First-principles data

When CdS (F-43m) is measured, the band gap is 2.42 eV (sphalerite, 298 K). We ran GW (G₀W₀@PBEsol) on zinc-blende CdS (F-43m, cubic) and found that its calculated electronic band gap is 1.89 eV.

We ran HSE06@PBE on monoclinic AlGaRb6O6 (Cm, monoclinic) (-3.6% biaxial strain in the (001) plane) and found that its calculated electronic band gap is 4.14 eV.

When trigonal Sn2SSe2Te (P3m1, trigonal) (on the lattice of Mo2SSe2Te) is calculated with r2SCAN, the calculated electronic band gap is 0.00 eV.

We ran GLLB-SC on trigonal GaIn3Se3S (P3m1, trigonal) (+1% biaxial strain in the (0001) plane) and found that its calculated electronic band gap is 0.84 eV.